CuAl2-type iron hemiboride | r2SCANh | formation energy from the elements: -0.2 eV/atom [measured: formation enthalpy -17 kcal/mol, or -0.246 eV/atom (298 K)]